Simulation summary

When Dy2Ge3O9 (P-1) is calculated with derived from a search for surface states (r2SCAN) (remark: 4f levels left out), the share of the crystal's semilocal gap that the face keeps is 86 %.
When ZnAl2P4H4 (No. 82) is calculated with derived from a search for surface states (r2SCAN) (remark: a learned potential puts a cut that couldn't be used 0.06 J/m² lower), the share of the crystal's semilocal gap that the face keeps is 81 %.
We ran derived from a search for surface states (r2SCAN) on Ba2(SO4)2·H2O (No. 11) and found that its share of the crystal's semilocal gap that the face keeps is 89 %.
When BeGa4P4Se (Pmn21) is calculated with derived from a search for surface states (r2SCAN), the share of the crystal's semilocal gap that the face keeps is 98 %.